DFT results

PBEsol gives ordered CsSn0.5Ge0.5Br3 (P4/m) (+2.4% (100) biaxial strain, out-of-plane dimension fixed) an electron effective mass of 0.12 electron masses.